PBE0-D3(BJ) gives the gas-phase reaction Ag(hfac)(CO) → Ag(hfac) + CO (hfac: hexafluoroacetylacetonato) an Ag-C bond length to the leaving ligand in the reactant of 1.986 Å, a total Wiberg-Mayer bond index to the leaving ligand of 0.61, a relaxed force constant of the dissociating bond of 161 N/m, an atoms-in-molecules (AIM) charge on the leaving ligand in the reactant of 0.03 e and an electronic bond dissociation energy without fragment relaxation of 115 kJ mol⁻¹.